Computed values

compound, case, theory, bond length from V to hydroxide [Å], shortest bond length from V to water [Å], longest bond length from V to water [Å]
[V(OH)(H₂O)₅]+ in aqueous media, "geometry: octahedral, multiplicity: 4", B3LYP-D4/C-PCM with no outer waters, 2.048, 2.184, 2.204